Calculated properties

Pb2SeS (R-3m) by G0W0 from r2SCAN (with r2SCAN's spin-orbit coupling added) → theoretical direct bandgap Eg,dir (G0W0 with SOC) 0.32 eV, smallest vertical gap minus band gap by single-shot GW including spin-orbit effects 0.00 eV
Mg2CdTe3 (Cc) by G0W0 from r2SCAN (with r2SCAN's spin-orbit coupling added) → theoretical direct bandgap Eg,dir (G0W0 with SOC) 3.02 eV, smallest vertical gap minus band gap by single-shot GW including spin-orbit effects 0.00 eV
gamma-InSe (R3m) by G0W0 from r2SCAN (with r2SCAN's spin-orbit coupling added) → theoretical direct bandgap Eg,dir (G0W0 with SOC) 1.42 eV, smallest vertical gap minus band gap by single-shot GW including spin-orbit effects 0.00 eV
wurtzite AlN (P63mc) by G0W0 from r2SCAN → theoretical direct bandgap Eg,dir (G0W0 with SOC) 6.37 eV, smallest vertical gap minus band gap by single-shot GW including spin-orbit effects 0.00 eV
Ga4SbAs3 (P-43m) by G0W0 from r2SCAN (with r2SCAN's spin-orbit coupling added) → theoretical direct bandgap Eg,dir (G0W0 with SOC) 0.75 eV, smallest vertical gap minus band gap by single-shot GW including spin-orbit effects 0.00 eV
Y3AlO6 (R-3) by G0W0 from r2SCAN (with r2SCAN's spin-orbit coupling added) → theoretical direct bandgap Eg,dir (G0W0 with SOC) 7.29 eV, smallest vertical gap minus band gap by single-shot GW including spin-orbit effects 0.24 eV
antimony telluroiodide (C2/m) by G0W0 from r2SCAN (with r2SCAN's spin-orbit coupling added) → theoretical direct bandgap Eg,dir (G0W0 with SOC) 1.61 eV, smallest vertical gap minus band gap by single-shot GW including spin-orbit effects 0.32 eV
AuScS2 (R-3m) by G0W0 from r2SCAN (with r2SCAN's spin-orbit coupling added) → theoretical direct bandgap Eg,dir (G0W0 with SOC) 3.37 eV, smallest vertical gap minus band gap by single-shot GW including spin-orbit effects 0.94 eV
Th3WN6 (Cmc21) by G0W0 from r2SCAN (with r2SCAN's spin-orbit coupling added) → theoretical direct bandgap Eg,dir (G0W0 with SOC) 3.52 eV, smallest vertical gap minus band gap by single-shot GW including spin-orbit effects 0.20 eV
CdGaON (Pca21) by G0W0 from r2SCAN (with r2SCAN's spin-orbit coupling added) → theoretical direct bandgap Eg,dir (G0W0 with SOC) 1.86 eV, smallest vertical gap minus band gap by single-shot GW including spin-orbit effects 0.00 eV
L-Mg2NF by G0W0 from r2SCAN → theoretical direct bandgap Eg,dir (G0W0 with SOC) 4.73 eV, smallest vertical gap minus band gap by single-shot GW including spin-orbit effects 0.10 eV
InAlAs2 (R3m) by G0W0 from r2SCAN (with r2SCAN's spin-orbit coupling added) → theoretical direct bandgap Eg,dir (G0W0 with SOC) 1.39 eV, smallest vertical gap minus band gap by single-shot GW including spin-orbit effects 0.00 eV
ScAl3N4 (Amm2) by G0W0 from r2SCAN → theoretical direct bandgap Eg,dir (G0W0 with SOC) 5.00 eV, smallest vertical gap minus band gap by single-shot GW including spin-orbit effects 0.40 eV
BiSc3(BO3)4 (R32) by G0W0 from r2SCAN (with r2SCAN's spin-orbit coupling added) → theoretical direct bandgap Eg,dir (G0W0 with SOC) 5.23 eV, smallest vertical gap minus band gap by single-shot GW including spin-orbit effects 0.07 eV
c-boron phosphide by G0W0 from r2SCAN → theoretical direct bandgap Eg,dir (G0W0 with SOC) 4.52 eV, smallest vertical gap minus band gap by single-shot GW including spin-orbit effects 2.37 eV
Ca3GeN3 (R-3) by G0W0 from r2SCAN (with r2SCAN's spin-orbit coupling added) → theoretical direct bandgap Eg,dir (G0W0 with SOC) 1.89 eV, smallest vertical gap minus band gap by single-shot GW including spin-orbit effects 0.35 eV